First-principles data

According to r²SCAN+rVV10, Rb2S3(110) with a TiB(101) overlayer (remark: this method failed a lab check: work of separation) has a work of separation of 3.48 J/m^2. According to r²SCAN+rVV10, CuAu(101)/ZrSiO4(101) (zircon type) has an interface spacing of 2.28 angstrom. At the r²SCAN+rVV10 level, Mg2NF(001) with a MoSe2(0001) overlayer shows a work of separation of 0.49 J/m^2, a shortest interatomic distance across the interface of 2.83 angstrom and an interface dipole of 0.40 eV. According to DFT (r2SCAN), amorphous Ta0.9Al0.1O1.75N0.44 on Si (remark: a learned potential made the glass; this method failed its lab check) has a density of the dielectric of 7.158 g/cm³ and an optical permittivity of the dielectric of 4.510. At the r²SCAN+rVV10 with HSE06 band edges level, a RuAs2(010)/CaCrO4(110) stack shows a VBO (RuAs2 − CaCrO4) of 2.64 eV and a CBO (RuAs2 − CaCrO4) of 0.08 eV. According to r²SCAN with HSE06 band edges, TaB2 deposited on InAlP2(001) (remark: this method failed a lab check: a barrier's change between two contacts on one III–V crystal; this method failed a lab check: a barrier's change between two nitrides or other such compounds on Si or Ge) has an n-type Schottky barrier of 1.04 eV and a p-type Schottky barrier of 1.19 eV. At the r²SCAN+rVV10 level, a vertical MoxW1−xSe2 (x = 0.75)/ZrNBr heterostructure of monolayers shows an areal binding energy of 15.10 meV Å⁻², an interlayer separation of 3.55 angstrom and an interface dipole of 0.097 eV. According to HSE06 + spin-orbit coupling, the interface of GaAs1−xSbx (x = 0.75) with InAs, coherently strained to (001)-oriented GaSb has a CBO (InAs − GaAs0.25Sb0.75) of -0.580 eV, a VBO (GaAs0.25Sb0.75 − InAs) of 0.518 eV, a computed bandgap of GaAs0.25Sb0.75 of 0.325 eV and a computed bandgap of InAs of 0.263 eV. At the r²SCAN+rVV10 with HSE06 band edges level, Pt(001)/Al-terminated LiAlO2(101) (γ-LiAlO2 type) shows an n-type Schottky barrier of 4.05 eV. According to r²SCAN with HSE06 band edges, Be deposited on Ge(111) has an n-type Schottky barrier of 0.71 eV and a p-type Schottky barrier of -0.05 eV. According to r²SCAN+rVV10 with HSE06 band edges, MnIr(110) on a CuSbS2(001) substrate (remark: this method failed a lab check: a barrier's change between two metals on one substrate) has an n-type Schottky barrier of 0.88 eV and a p-type Schottky barrier of 0.76 eV. According to r²SCAN+rVV10, CoAsS(010) with an YB12(100) overlayer has a shortest interatomic distance across the interface of 1.92 angstrom and an interface dipole of -1.26 eV.